First-principles data

With HSE06, we obtain for BiO2 (dibismuth tetroxide) [#225] an electronic density of states near the Fermi level (within about 0.4 eV) of 0.487 states/eV per atom. With HSE06, we obtain for YbFe2Ge2 [#139] (FM state) an electronic density of states near the Fermi level (within about 0.4 eV) of 0.440 states/eV per atom, a spin polarisation near the Fermi level of -34.03 % and a maximum site-projected spin moment of 3.273 μ_B. With HSE06, we obtain for Zr10CrW [#2] (+1.6% (001) biaxial strain) an electronic density of states near the Fermi level (within about 0.4 eV) of 0.995 states/eV per atom. With LDA, we obtain for Ga5AlN2Sb4 [C2] an electronic density of states near the Fermi level (within about 0.4 eV) of 0.186 states/eV per atom. Calculations on MoP2 (molybdenum diphosphide) [#205] with optB86b-vdW yield an electronic density of states near the Fermi level (within about 0.4 eV) of 0.891 states/eV per atom, a spin polarisation near the Fermi level of 43.25 % and a maximum site-projected spin moment of 1.775 μ_B. With PBEsol, we obtain for Ta5BSn3 [#193] (in the unit cell of Zr5BSn3) an electronic density of states near the Fermi level (within about 0.4 eV) of 0.645 states/eV per atom. Calculations on Pt9LiAg2 [#164] (+1.6% (0001) biaxial strain, out-of-plane dimension fixed) with r2SCAN yield an electronic density of states near the Fermi level (within about 0.4 eV) of 0.769 states/eV per atom, an E_strain of 10.88 meV/atom and a mean biaxial stress (tension positive) of 6.987 GPa. Calculations on LuV4Cu3O12 [Im-3] with mTASK yield an electronic density of states near the Fermi level (within about 0.4 eV) of 0.328 states/eV per atom, a spin polarisation near the Fermi level of 98.91 % and a maximum site-projected spin moment of 1.299 μ_B. Calculations on Sn5SiGe6 [P3m1] (-3% biaxial strain in the (0001) plane) with PBEsol yield an electronic density of states near the Fermi level (within about 0.4 eV) of 0.113 states/eV per atom, an E_strain of 21.36 meV/atom and a mean biaxial stress (tension positive) of -4.217 GPa. Calculations on Pb2Bi2Te5 [#164] with r²SCAN-L yield an electronic density of states near the Fermi level (within about 0.4 eV) of 0.414 states/eV per atom. Calculations on FeN (iron mononitride) [#139] with PBEsol yield an electronic density of states near the Fermi level (within about 0.4 eV) of 1.145 states/eV per atom, a G_H of 86.05 GPa, a polycrystalline Young's modulus (Hill) of 231.5 GPa, a maximum site-projected spin moment of 1.999 μ_B, a Poisson's ratio (Hill) of 0.345 and a polycrystalline longitudinal sound velocity of 7.125 km s⁻¹. Calculations on Pd4CuNiIn6 [I4/mmm] with MS-PBEl yield an electronic density of states near the Fermi level (within about 0.4 eV) of 0.296 states/eV per atom. With HSE12s, we obtain for MoAl5 [#167] an electronic density of states near the Fermi level (within about 0.4 eV) of 0.228 states/eV per atom and a relative energy vs. the P321 polymorph of 2.53 meV/atom. With PBEsol, we obtain for MnPt9Au2 [#123] (+1.5% (100) biaxial strain, out-of-plane dimension fixed) an electronic density of states near the Fermi level (within about 0.4 eV) of 1.008 states/eV per atom, a spin polarisation near the Fermi level of 7.15 %, a maximum site-projected spin moment of 3.724 μ_B and a mean biaxial stress (tension positive) of 7.374 GPa. With optB86b-vdW, we obtain for V6Cr2Mo3In [#71] (at 12 GPa) an electronic density of states near the Fermi level (within about 0.4 eV) of 0.794 states/eV per atom. With r2SCAN, we obtain for NbCo2Ag [#221] an electronic density of states near the Fermi level (within about 0.4 eV) of 0.724 states/eV per atom and a relative energy E_rel (reference: Fm-3m ordering) of -14.12 meV/atom. With OFR2, we obtain for TiMo3SSe7 [#6] an electronic density of states near the Fermi level (within about 0.4 eV) of 0.378 states/eV per atom. Calculations on TaSn3S8 [P-3m1] (-1.5% biaxial strain in the (0001) plane) with r²SCAN+D3(BJ) yield an electronic density of states near the Fermi level (within about 0.4 eV) of 0.158 states/eV per atom, an E_strain of 5.770 meV/atom and a mean biaxial stress (tension positive) of -2.840 GPa. Calculations on Nb3AlN2 [#194] (-1% (0001) biaxial strain) with PBEsol yield an electronic density of states near the Fermi level (within about 0.4 eV) of 0.572 states/eV per atom, an E_strain of 3.300 meV/atom and a mean biaxial stress (tension positive) of -3.934 GPa. With HSE06, we obtain for Ba2InTe4 [#11] an electronic density of states near the Fermi level (within about 0.4 eV) of 0.052 states/eV per atom. Calculations on TaCo2 [#141] with r2SCAN yield an electronic density of states near the Fermi level (within about 0.4 eV) of 0.577 states/eV per atom. With AM05, we obtain for FeGe2 (iron digermanide) [#123] (NSP calculation) an electronic density of states near the Fermi level (within about 0.4 eV) of 0.586 states/eV per atom. With r²SCAN+D3(BJ), we obtain for C20H16Br4FeS8Se8 [#2] an electronic density of states near the Fermi level (within about 0.4 eV) of 0.111 states/eV per atom, a spin polarisation near the Fermi level of -38.21 % and a maximum site-projected spin moment of 3.804 μ_B. Calculations on Sn3VS2Se6 [#156] with MGGAC yield an electronic density of states near the Fermi level (within about 0.4 eV) of 0.282 states/eV per atom, a spin polarisation near the Fermi level of 75.89 % and a maximum site-projected spin moment of 1.710 μ_B. Calculations on ZrTaGaC [#156] with vdW-DF-cx yield an electronic density of states near the Fermi level (within about 0.4 eV) of 0.330 states/eV per atom. Calculations on YbRuO3 [#62] with r2SCAN yield an electronic density of states near the Fermi level (within about 0.4 eV) of 0.594 states/eV per atom, a spin polarisation near the Fermi level of -93.10 % and a maximum site-projected spin moment of 0.785 μ_B. Calculations on MnIrO4 [#26] with LDA yield an electronic density of states near the Fermi level (within about 0.4 eV) of 0.551 states/eV per atom and a maximum site-projected spin moment of 2.749 μ_B. With PBEsol, we obtain for Mo15Ru [#221] an electronic density of states near the Fermi level (within about 0.4 eV) of 0.798 states/eV per atom. Calculations on LiCd3Ta2Pd18 [I4mm] with SOGGA11 yield an electronic density of states near the Fermi level (within about 0.4 eV) of 0.740 states/eV per atom. With PBEsol, we obtain for CrPt5P [#123] (FM state) an electronic density of states near the Fermi level (within about 0.4 eV) of 0.730 states/eV per atom, a spin polarisation near the Fermi level of 71.00 % and a maximum site-projected spin moment of 2.815 μ_B. Calculations on CoPtIr2Ge2Si6 [Pm] (-2% biaxial strain in the (001) plane) with HISS+SOC yield an electronic density of states near the Fermi level (within about 0.4 eV) of 0.216 states/eV per atom. With rMS-RPBEl, we obtain for Au3GaSbBi [P21/m] an electronic density of states near the Fermi level (within about 0.4 eV) of 0.362 states/eV per atom.